Crystal, Symmetry, Case, Method, Remark, Result
IrPd₈(001) surface, "I4/mmm, no. 139", t_film = 7.7 Å, r²SCAN, -, DOS near EF (about ±0.2 eV) 1.876 states/eV per atom
Co₃Mo(100) surface, "Pmmn, no. 59", t_film = 8.0 Å, optB88-vdW, -, DOS near EF (about ±0.2 eV) 1.224 states/eV per atom; spin polarisation in the vicinity of the Fermi level -32.45 %; highest spin magnetic moment among all atomic sites 0.939 μB
BaCuBi, P-6m2, -, r²SCAN, -, DOS near EF (about ±0.2 eV) 0.197 states/eV per atom; mean Fermi speed 2.000 10⁵ m/s
Pd2AgSb, -, "(110) film, about 9 Å thick (on the ordered crystal's own axes)", r²SCAN, doubtful, DOS near EF (about ±0.2 eV) 0.433 states/eV per atom
U2Fe2Sn, P4/mbm, -, HISS, -, DOS near EF (about ±0.2 eV) 0.303 states/eV per atom
CrMoV₂(110) surface, "Fm-3m, no. 225", t_film = 12.6 Å, r²SCAN, -, DOS near EF (about ±0.2 eV) 0.990 states/eV per atom
CoInTi₂(100) surface, "C2/m, no. 12", t_film = 12.3 Å, r2SCAN+rVV10, -, DOS near EF (about ±0.2 eV) 0.820 states/eV per atom
CuSc₅Zn₄(101) surface, "P4/mmm, no. 123", t_film = 9.6 Å, optPBE-vdW, -, DOS near EF (about ±0.2 eV) 1.081 states/eV per atom